First-principles data

At the r²SCAN level, the Sc-Ir-Ga compound Sc3Ir4Ga (space group Pmmm) shows a mean Bader effective charge QB of Sc of 1.63 e, a mean Bader effective charge QB of Ir of -1.39 e and a mean Bader effective charge QB of Ga of 0.66 e. According to r²SCAN, HfZr2FeCu2Al3 (space group Amm2) has a mean Bader effective charge QB of Hf of 1.42 e, a mean Bader effective charge QB of Zr of 1.43 e, a mean Bader effective charge QB of Fe of -2.89 e, a mean Bader effective charge QB of Cu of -2.16 e and a mean Bader effective charge QB of Al of 0.98 e. According to r²SCAN, scandium platinum aluminum germanide (Sc2Pt4AlGe) (space group Amm2) has a mean Bader effective charge QB of Sc of 1.70 e, a mean Bader effective charge QB of Pt of -1.42 e, a mean Bader effective charge QB of Al of 1.98 e and a mean Bader effective charge QB of Ge of 0.31 e. According to r²SCAN, the Sc-Rh-Al compound Sc6Rh2Al (space group Immm) has a mean Bader effective charge QB of Sc of 1.21 e, a mean Bader effective charge QB of Rh of -2.53 e and a mean Bader effective charge QB of Al of -2.18 e. At the r²SCAN level, Zr4Ge3Si (space group Pm) shows a mean Bader effective charge QB of Zr of 1.35 e, a mean Bader effective charge QB of Ge of -1.35 e and a mean Bader effective charge QB of Si of -1.34 e. According to r2SCAN+rVV10, lanthanum osmium chloride (La2Os2Cl) (space group P6_3/mmc) has a mean Bader effective charge QB of La of 1.53 e, a mean Bader effective charge QB of Os of -1.09 e and a mean Bader effective charge QB of Cl of -0.87 e. According to r²SCAN, the Mg-Mn-Pt-Al compound MgMnPt4Al2 (space group R-3m) has a mean Bader effective charge QB of Mg of 1.64 e, a mean Bader effective charge QB of Mn of 1.03 e, a mean Bader effective charge QB of Pt of -1.71 e and a mean Bader effective charge QB of Al of 2.08 e. According to r²SCAN, strontium uranium nitride (Sr2UN3) (space group Fddd) has a mean Bader effective charge QB of Sr of 1.43 e, a mean Bader effective charge QB of U of 2.32 e and a mean Bader effective charge QB of N of -1.73 e. At the r²SCAN level, Ho9CSb5O4 (space group P4/n) shows a mean Bader effective charge QB of Ho of 1.83 e, a mean Bader effective charge QB of C of -2.07 e, a mean Bader effective charge QB of Sb of -1.72 e and a mean Bader effective charge QB of O of -1.44 e. According to r²SCAN, the Zr-Rh-Ir compound Zr4Rh3Ir (space group I4/mmm) has a mean Bader effective charge QB of Zr of 1.62 e, a mean Bader effective charge QB of Rh of -1.49 e and a mean Bader effective charge QB of Ir of -2.03 e. At the r²SCAN level, the Th-Rh compound Th7Rh3 (space group P6_3mc) shows a mean Bader effective charge QB of Th of 0.83 e and a mean Bader effective charge QB of Rh of -1.93 e. According to r²SCAN, dhcp praseodymium has a mean Bader effective charge QB of Pr of 0.00 e. According to r²SCAN, the Sc-Ni-Zn compound Sc5NiZn4 (space group P4/mmm) has a mean Bader effective charge QB of Sc of 1.46 e, a mean Bader effective charge QB of Ni of -1.67 e and a mean Bader effective charge QB of Zn of -1.40 e. At the r2SCAN+U level, cerium promethium chloride (CePmCl5) (space group P2_1/m) shows a mean Bader effective charge QB of Ce of 1.84 e, a mean Bader effective charge QB of Pm of 1.90 e and a mean Bader effective charge QB of Cl of -0.75 e. According to r²SCAN, the Fe-Nb-Al compound Fe2NbAl (space group P4/mmm) has a mean Bader effective charge QB of Fe of -0.92 e, a mean Bader effective charge QB of Nb of 0.74 e and a mean Bader effective charge QB of Al of 1.10 e. At the r2SCAN+U level, Ba3ScPu2O9 (space group P3m1) shows a mean Bader effective charge QB of Ba of 1.59 e, a mean Bader effective charge QB of Sc of 2.10 e, a mean Bader effective charge QB of Pu of 2.47 e and a mean Bader effective charge QB of O of -1.31 e.